First-principles data

amorphous SiO2 surface model (OH coverage = 4.1 nm⁻²), band of the O-H stretch of hydrogen-bonded OH bonded to Si (the 2nd highest in wavenumber of 3 such; one mode per cell) at the reacting site after the step O-H* + SiMe3(OEt) → O-SiMe2(OEt)* + CH4, 1.5 nm² surface cell by GGA-PBEsol (remark: not checked against measurements; one small patch, and a learned potential made the glass; the product may have lower forms) → infrared intensity I⊥ (per cell, field perpendicular to the surface plane) 0.0 km/mol